Relaxed structures from a DFT study of Cl on O's site next to interstitial H in Cu2O (Pn-3m)

They can include metastable forms, forms that only their symmetry keeps from distorting, and reference structures, such as a clean host or a free molecule. Many lattices were held, and may come from another functional. Learned potentials proposed many of the starting structures, and made any amorphous part.

A supercell with the defect (1 Cl, 48 Cu, 1 H and 23 O atoms, charge -2), relaxed in r2SCAN:
73
Lattice="8.494 -4.247 -4.247 -8.494 -4.247 -4.247 4.247 4.247 -8.494" pbc="T T T"
O 5.359 -3.201 -15.839
O 3.144 -5.418 -13.862
O 7.507 -1.137 -13.759
Cu 4.146 -4.264 -12.849
Cu 2.073 -2.061 -12.772
Cu 6.308 -2.129 -12.79
Cu 0.074 -4.32 -12.653
Cu 8.496 0.003 -12.689
Cu 4.364 -0.157 -12.631
O 5.128 -3.131 -11.813
O 1.015 -3.092 -11.638
O 9.571 1.089 -11.638
O 5.483 0.767 -11.396
Cu -0.246 -1.875 -10.803
Cu -1.936 -0.236 -10.781
Cu 8.545 -2.272 -10.705
Cu 4.065 -2.109 -10.717
Cu 1.95 0.03 -10.69
Cu 2.082 -4.208 -10.601
Cu -2.146 -4.142 -10.636
Cu 10.616 -0.023 -10.622
Cu 4.358 2.01 -10.519
Cu 6.541 -0.287 -10.371
O 3.158 -5.319 -9.581
O 2.988 -1.083 -9.623
O -1.117 -5.198 -9.517
O 7.623 -1.357 -9.356
Cl 6.222 -4.426 -9.266
Cu -2.022 -1.978 -9.059
Cu -0.162 -0.089 -9.07
Cu 4.131 -0.069 -8.586
Cu 2.133 2.131 -8.613
Cu 0.051 -8.46 -8.476
Cu 2.113 -6.383 -8.489
Cu -4.286 -4.098 -8.483
Cu 2.056 -2.197 -8.496
Cu 10.56 -2.156 -8.475
Cu 6.353 2.141 -8.535
Cu -2.137 -6.288 -8.435
Cu 0.008 -4.224 -8.447
Cu 3.975 -4.153 -8.267
Cu 6.309 -2.048 -8.178
H -0.908 -1.179 -7.954
O 0.999 0.993 -7.723
O -3.08 -3.006 -7.62
O 5.242 1.001 -7.58
O 1.099 -3.261 -7.356
Cu -1.905 -0.137 -7.226
O 5.079 -3.03 -7.11
Cu -0.137 -1.781 -6.757
Cu -2.106 -4.121 -6.481
Cu -4.298 -2.099 -6.522
Cu 1.981 0.028 -6.46
Cu -0.009 -6.352 -6.358
Cu -4.263 -6.326 -6.381
Cu 4.281 2.088 -6.434
Cu 2.161 -4.335 -6.322
Cu -6.411 -4.168 -6.335
Cu 8.381 -2.088 -6.322
Cu 6.275 -4.106 -6.164
Cu 4.035 -1.957 -6.098
O -1.096 -5.238 -5.354
O -5.311 -5.253 -5.322
O 2.947 -0.879 -5.121
O 0.134 -2.032 -4.901
Cu -4.197 -4.151 -4.344
Cu -1.526 -2.465 -4.185
Cu 2.18 -2.298 -4.071
Cu 0.377 -0.403 -4.069
O -3.109 -3.023 -3.373
O 0.947 1.101 -3.139
Cu -4.186 -2.126 -2.173
O -0.996 -1.013 -1.101

A supercell with the defect (1 Cl, 48 Cu, 1 H and 23 O atoms, charge -2), relaxed in HSE06:
73
Lattice="8.494 -4.247 -4.247 -8.494 -4.247 -4.247 4.247 4.247 -8.494" pbc="T T T"
O 5.347 -3.224 -15.861
O 3.141 -5.413 -13.881
O 7.495 -1.108 -13.785
Cu 4.15 -4.257 -12.884
Cu 2.106 -2.053 -12.804
Cu 6.312 -2.117 -12.828
Cu 0.092 -4.297 -12.665
Cu 4.359 -0.106 -12.678
Cu 8.494 0 -12.7
O 5.117 -3.101 -11.866
O 1.067 -3.09 -11.669
O 5.48 0.758 -11.397
Cu -0.203 -1.906 -10.795
Cu -1.927 -0.23 -10.764
Cu 8.542 -2.279 -10.673
Cu 4.103 -2.102 -10.708
Cu 1.991 0.019 -10.69
Cu -0.071 -6.323 -10.562
Cu -2.138 -4.174 -10.627
Cu 2.104 -4.214 -10.617
Cu 10.608 -0.031 -10.646
Cu 4.348 1.991 -10.526
Cu 6.547 -0.278 -10.374
O 3.151 -5.322 -9.571
O 3.029 -1.074 -9.62
O -1.1 -5.212 -9.515
Cl 6.23 -4.383 -9.268
O 7.628 -1.328 -9.348
Cu -1.962 -2.004 -8.999
Cu -0.13 -0.132 -9.005
Cu 4.156 -0.07 -8.564
Cu 2.129 2.122 -8.599
Cu 2.108 -6.395 -8.49
Cu -2.141 -6.298 -8.453
Cu 0.007 -4.187 -8.481
Cu -4.3 -4.108 -8.474
Cu 2.046 -2.155 -8.518
Cu 10.564 -2.151 -8.493
Cu 6.363 2.111 -8.529
Cu 3.995 -4.145 -8.29
Cu 6.314 -2.07 -8.197
H -0.926 -1.155 -7.873
O 0.999 0.995 -7.691
O -3.101 -3.011 -7.618
O 5.258 0.993 -7.547
O 1.108 -3.237 -7.395
Cu -1.968 -0.134 -7.224
O 5.082 -3.029 -7.102
Cu -0.178 -1.826 -6.696
Cu -2.1 -4.104 -6.49
Cu -4.25 -2.068 -6.485
Cu -0.002 -6.354 -6.387
Cu 1.982 0.026 -6.438
Cu 4.26 2.074 -6.441
Cu 2.148 -4.299 -6.333
Cu -6.401 -4.19 -6.343
Cu 6.282 -4.144 -6.209
Cu 4.035 -1.958 -6.102
O -1.081 -5.226 -5.392
O -5.32 -5.281 -5.325
O 2.949 -0.889 -5.118
O 0.06 -2.013 -4.833
Cu -4.227 -4.179 -4.335
Cu -8.461 -4.237 -4.238
Cu -1.615 -2.437 -4.161
Cu 2.133 -2.275 -4.072
Cu 0.326 -0.352 -4.066
O -3.154 -3.074 -3.334
O 5.318 -3.161 -3.162
O 0.982 1.115 -3.129
Cu -4.216 -2.128 -2.174
Cu 4.231 -2.098 -2.133
O -1.007 -1.038 -1.107

A supercell with the defect (1 Cl, 48 Cu, 1 H and 23 O atoms, charge -2), relaxed in PBEsol:
73
Lattice="8.494 -4.247 -4.247 -8.494 -4.247 -4.247 4.247 4.247 -8.494" pbc="T T T"
O 5.356 -3.197 -15.845
O 3.142 -5.41 -13.856
O 7.507 -1.127 -13.766
Cu 4.158 -4.26 -12.853
Cu 2.077 -2.066 -12.764
Cu 6.312 -2.124 -12.801
Cu 8.5 0.009 -12.696
Cu 0.07 -4.31 -12.645
Cu 4.349 -0.156 -12.624
O 5.129 -3.118 -11.818
O 1.019 -3.093 -11.629
O 9.571 1.092 -11.64
O 5.468 0.777 -11.404
Cu -0.241 -1.871 -10.797
Cu -1.935 -0.223 -10.776
Cu 8.551 -2.247 -10.692
Cu 4.067 -2.102 -10.717
Cu 1.955 0.028 -10.679
Cu 2.084 -4.213 -10.601
Cu -2.136 -4.142 -10.628
Cu 10.615 -0.013 -10.615
Cu 4.35 2.015 -10.518
Cu 6.53 -0.266 -10.369
O 3.161 -5.331 -9.592
O 3.002 -1.077 -9.613
O -1.106 -5.208 -9.521
O 7.614 -1.334 -9.355
Cl 6.225 -4.426 -9.279
Cu -2.046 -1.985 -9.057
Cu -0.152 -0.08 -9.05
Cu 4.141 -0.059 -8.576
Cu 2.135 2.139 -8.599
Cu 0.05 -8.459 -8.478
Cu 2.107 -6.384 -8.499
Cu 0.011 -4.221 -8.456
Cu -4.29 -4.117 -8.485
Cu 2.054 -2.187 -8.497
Cu 6.353 2.146 -8.522
Cu -2.132 -6.293 -8.44
Cu 3.984 -4.165 -8.29
Cu 6.315 -2.054 -8.184
H -0.926 -1.185 -7.983
O 1.003 1.008 -7.698
O -3.087 -3.028 -7.616
O 5.246 1.006 -7.563
O 1.096 -3.254 -7.363
Cu -1.919 -0.137 -7.232
O 5.086 -3.045 -7.129
Cu -0.132 -1.766 -6.772
Cu -2.116 -4.138 -6.475
Cu -4.31 -2.12 -6.533
Cu -0.009 -6.351 -6.361
Cu -4.261 -6.325 -6.382
Cu 1.984 0.034 -6.444
Cu 4.282 2.092 -6.42
Cu 2.164 -4.335 -6.34
Cu -6.406 -4.182 -6.339
Cu 8.393 -2.095 -6.327
Cu 6.277 -4.107 -6.164
Cu 4.045 -1.977 -6.108
O -5.309 -5.26 -5.317
O -1.096 -5.243 -5.35
O 2.954 -0.902 -5.132
O 0.118 -2.028 -4.915
Cu -4.2 -4.17 -4.32
Cu -1.539 -2.455 -4.188
Cu 2.072 2.081 -4.232
Cu 2.171 -2.295 -4.071
Cu 0.37 -0.408 -4.072
O -3.108 -3.032 -3.363
O 0.954 1.089 -3.145
Cu -4.187 -2.135 -2.164
O -0.999 -1.012 -1.097

A supercell with the defect (1 Cl, 48 Cu, 1 H and 23 O atoms, charge -2), relaxed in RPBE:
73
Lattice="8.494 -4.247 -4.247 -8.494 -4.247 -4.247 4.247 4.247 -8.494" pbc="T T T"
O 5.317 -3.192 -15.864
Cu 2.144 -4.251 -14.855
Cu 4.219 -2.118 -14.83
O 3.144 -5.4 -13.811
O 7.489 -1.207 -13.673
Cu 4.164 -4.263 -12.772
Cu 0.087 -4.303 -12.655
Cu 6.288 -2.205 -12.691
Cu 2.063 -2.088 -12.748
Cu 8.498 -0.019 -12.654
Cu 4.38 -0.227 -12.565
O 5.143 -3.202 -11.638
O 1.011 -3.098 -11.584
O 5.48 0.722 -11.316
Cu -0.234 -1.827 -10.819
Cu -1.912 -0.155 -10.813
Cu 1.906 0.105 -10.764
Cu -2.17 -4.092 -10.685
Cu 8.571 -2.288 -10.726
Cu 2.095 -4.249 -10.584
Cu 4.06 -2.133 -10.594
Cu 4.329 2.018 -10.534
Cu 6.588 -0.321 -10.322
O 2.889 -1.038 -9.656
O 3.224 -5.364 -9.601
O -1.112 -5.141 -9.579
O 7.681 -1.41 -9.322
Cl 6.38 -4.386 -9.123
Cu -2.051 -1.911 -9.119
Cu -0.168 -0.066 -9.066
Cu 2.133 2.181 -8.654
Cu 4.059 -0.063 -8.594
Cu 6.35 2.149 -8.552
Cu -0.001 -8.43 -8.527
Cu 2.105 -6.39 -8.518
Cu -2.125 -6.242 -8.482
Cu 0.058 -4.249 -8.474
Cu -4.241 -4.092 -8.477
Cu 2.016 -2.189 -8.504
Cu 3.952 -4.139 -8.309
Cu 6.204 -1.963 -8.224
H -0.892 -1.212 -7.975
O 1.03 0.991 -7.767
O -2.989 -2.993 -7.671
O 5.182 1.035 -7.62
O 1.147 -3.32 -7.34
O 4.96 -2.955 -7.15
Cu -1.855 -0.197 -7.118
Cu -0.081 -1.804 -6.785
Cu -2.072 -4.128 -6.491
Cu -4.226 -2.13 -6.548
Cu 1.998 0.034 -6.46
Cu 4.23 2.117 -6.453
Cu -4.232 -6.341 -6.383
Cu -6.434 -4.189 -6.354
Cu 8.379 -2.094 -6.338
Cu 2.162 -4.392 -6.249
Cu 6.181 -4.034 -6.202
Cu 3.957 -1.895 -6.073
O -5.297 -5.255 -5.34
O -1.105 -5.25 -5.32
O 2.898 -0.838 -5.025
O 0.228 -2.181 -4.945
Cu -4.193 -4.113 -4.384
Cu -1.492 -2.499 -4.268
Cu 2.053 2.072 -4.207
Cu 0.379 -0.49 -4.129
Cu 2.236 -2.375 -4.008
O -3.131 -2.911 -3.459
O 5.371 -3.144 -3.175
O 0.894 1.049 -3.173
Cu -4.218 -2.098 -2.193
O -1.044 -0.95 -1.199
